Compound	Space group	System	Method	Electron affinity χ [eV]
(11-20)-oriented MgSSeZn surface	No. 156	6.1 Å film	HSEsol	3.11
(10-10)-oriented Al6As3P2Sb surface	No. 157	6.0 Å film	PW91	4.51